[r2SCAN meta-GGA] low-density non-crystalline InGaZnO₄ (mass density 4.75 g/cm³), In atom (bonded to 4 O; to 5 O without the defect; 2.16 Å from the defect) at an O vacancy (charge 0; the missing O was bonded to 3 In and 1 Ga; nearest metals In at 1.6 Å, In at 2.2 Å, In at 2.5 Å, Ga at 2.6 Å and Zn at 3.4 Å) (remark: such values missed their lab check, which had only other elements; a learned potential made the glass): ¹¹⁵In NQCC (C_Q) = -156 MHz, quadrupolar asymmetry = 0.39